Simulation summary

Crystal	Case	Method	Remark	Defect-induced shift in the Hf 4f binding energy of the same atom [eV]
HfO2 (monoclinic, (001) orientation) on SiO2 (amorphous)	Hf atom (bonded to 1 H at 1.99 Å and 7 O at 2.07 to 2.39 Å; bonded to the added H; 4.2 Å into the monoclinic HfO2 from the interface) at interstitial H (charge -1; 4.5 Å into the monoclinic HfO2 from the interface) in a stack	HSE06 ΔSCF	atoms' shifts narrowly missed their lab check; one small model of the interface; the frozen core made Hf's shifts 21% too large in test molecules	-0.54